Calculated properties

TiPt4 (space group Imma), (100) slab, slab thickness = 7.9 Å; HISS; computed electronic band gap: 0.00 eV
MnCoO4 (space group Imma), (110) slab, slab thickness = 6.0 Å; HISS; computed electronic band gap: 1.93 eV
NbAsO5 (space group P4/n), (100) surface, 9.9 Å film; r²SCAN; computed electronic band gap: 2.62 eV
NiAs-type TiS, (11-20) slab, slab thickness = 8.0 Å; HSE06; computed electronic band gap: 0.00 eV
Ru2IrCo4 (space group Cm); PBEsol; computed electronic band gap: 0.00 eV
AuSnBi2 (space group Pmmn), (100) surface, 7.8 Å film; PBEsol+D3(BJ); computed electronic band gap: 0.00 eV
BaSrPdGa (space group R3m), (11-20) slab, slab thickness = 6.7 Å; N12-SX; computed electronic band gap: 0.00 eV
MnNi3Zn2 (space group P-3m1); PBEsol; computed electronic band gap: 0.00 eV
Co3Cu2 (space group R-3m), (10-11) slab, slab thickness = 4.3 Å; PBEsol+DMFT; computed electronic band gap: 0.00 eV
RuFe2Al3 (space group P4/mmm), (110) slab, slab thickness = 4.1 Å; r²SCAN; computed electronic band gap: 0.00 eV
La2TeS2 (space group Fddd); HSEsol; computed electronic band gap: 1.80 eV
Zr5TiZn4 (space group P4/mmm); r2SCAN+rVV10; computed electronic band gap: 0.00 eV